## ordered Pd₃In₁.₅Ga₀.₅Mg (space group Cmmm, no. 65)
PBEsol results
mean density of states in a window of roughly ±0.4 eV centred on E_F: 0.384 states/eV per atom

## ordered AgSe₀.₂₅S₀.₇₅ (space group Pm, no. 6)
PBEsol results
remark: doubtful: the cell and its end members may not have kept one structure
excess enthalpy over a mechanical mixture of C2/m AgSe and C2/m AgS: 3.624 meV per atom

## IrCo₇ (space group Fm3̄m, no. 225), cell parameters taken from IrRh₇
HISS results
remark: doubtful: the run may have ended in a false, metastable or unconverged electronic or spin state
mean density of states in a window of roughly ±0.2 eV centred on E_F: 0.403 states/eV per atom
spin polarization P close to the Fermi level: -62.59 %
maximum local spin moment: 2.292 Bohr magnetons

## Zr2B (space group R-3m)
HSE06 results
calculated energy gap: 0.00 eV

## ordered In₀.₇₅Ga₀.₂₅Se₀.₇₅S₀.₂₅ (space group Cm, no. 8)
r2SCAN-L results
calculated E_g^dir: 0.896 eV

## Ti₂ZrZn₃ (space group P4/mmm, no. 123), cell parameters taken from Ti₂NbZn₃
AM05 results
mean density of states in a window of roughly ±0.2 eV centred on E_F: 0.922 states/eV per atom

## CaPt₂Zn₃ (space group P6/mmm, no. 191)
LDA results
formation energy: -0.64 eV atom⁻¹

## Cu₂CdSnS₂Se₂ (space group C2, no. 5), +1.5% (001) biaxial strain
r2SCAN results
lowest q = 0 optical phonon frequency ν_opt (minus sign if imaginary): 54.66 1/cm

## CaLaPd (space group I4mm, no. 107)
PBEsol results
θ_D from elastic constants: 185.3 K

## LaRhGe₃ (space group Fmm2, no. 42)
GAM results
volume per atom: 20.2 Å³/atom

## Al4NAs3 (space group Amm2)
r2SCAN results
maximum first-shell bond length around nitrogen: 2.181 angstrom

## CuHg₂GaSe₂S₂ (space group P1, no. 1)
HSE06 results
remark: doubtful: it includes the strain energy of another functional's geometry
excess enthalpy over a mechanical mixture of I4̄ CuHg₂GaSe₄ and I4̄ CuHg₂GaS₄: 3.063 meV per atom